Calculated properties

When the reaction O-VO(OiPr)2* + H → O-VO(OiPr)(OCMe2)* + H2 (hydrogen abstraction by a radical; following O-H* + VO(OiPr)3 → O-VO(OiPr)2* + iPrOH; the grafted V is bonded to one O of the surface) on SiO₂(101) surface (α-cristobalite) bearing 4.9 OH/nm² as single silanols (A = 1.63 nm² per surface cell) is calculated with ωB97M-V//r2SCAN+rVV10 (remark: not checked against measurements), the barrier height referenced to the adsorbed state is 0.12 eV, the energy of the transition state above the separated reactants is 0.27 eV, the reverse barrier from the adsorbed products is 2.14 eV and the overall kinetic barrier for reaction and desorption (largest cumulative climb between any state and a later one) is 0.27 eV.